Simulation summary

Q: What does r2SCAN+rVV10 give for Nb_4/TiO₂(110) (rutile, clean surface) (lowest flat-lying form) (remark: depends on the slab's thickness)?
A: The shortest Nb-Nb internuclear distance in the cluster is 2.71 Å, the minimum distance to surface O atoms is 2.03 Å, the overall charge state of the cluster from Bader charge analysis is 3.44 e, the net spin magnetisation of the cluster by Hirshfeld partitioning is 2.0 μB and the binding energy of the cluster to the surface, relative to the free cluster in the same frozen geometry (positive if bound) is 14.44 eV.

Task: estimate the DFT (PBEsol) result for 5-atom niobium cluster on the (0001) surface of titanium (lowest heaped or upright form) (remark: the program warned about an electronic state; the slab's magnetism may be an artefact).
Answer: shortest Nb-Nb internuclear distance in the cluster 2.50 Å, minimum distance to surface Ti atoms 2.41 Å, net spin magnetisation of the cluster by Hirshfeld partitioning 0.0 μB and binding energy of the cluster to the surface, relative to the free cluster in the same frozen geometry (positive if bound) 17.24 eV

Task: estimate the r2SCAN+rVV10 result for Nb_3 on Ru(0001) with 1 ML of H in fcc hollows (lowest flat-lying form).
Answer: shortest Nb-Nb internuclear distance in the cluster 2.61 Å, minimum distance to surface H atoms 1.96 Å, overall charge state of the cluster from Bader charge analysis 2.00 e, net spin magnetisation of the cluster by Hirshfeld partitioning 0.0 μB and binding energy of the cluster to the surface, relative to the free cluster in the same frozen geometry (positive if bound) 9.34 eV

Q: What does r2SCAN+rVV10 give for a 4-atom Nb cluster on monolayer WS2 (lowest heaped or upright form)?
A: The shortest Nb-Nb internuclear distance in the cluster is 2.52 Å, the minimum distance to surface S atoms is 2.33 Å, the overall charge state of the cluster from Bader charge analysis is 2.33 e, the net spin magnetisation of the cluster by Hirshfeld partitioning is 1.6 μB and the binding energy of the cluster to the surface, relative to the free cluster in the same frozen geometry (positive if bound) is 5.09 eV.